Calculated properties

Rb3BAs2 in C2/c, +5.4% shear strain between [001] and [010] / r²SCAN / avg. NN distance rNN: 2.601 Å / shortest B–X distance (X in the first shell): 1.869 Å / longest B–X distance (X = first-shell neighbor): 1.870 Å